Computed values

Compound	Space group	Theory	Result
tetragonal copper beryllium gallium sulfide CuBe₂GaS₄	I4̄, No. 82	HSE	total magnetic moment per atom 0.00 μB/atom
orthorhombic rubidium rhenium oxide Rb₃ReO₅	P2₁2₁2₁, No. 19	r²SCAN	ΔEf -1.91 eV per atom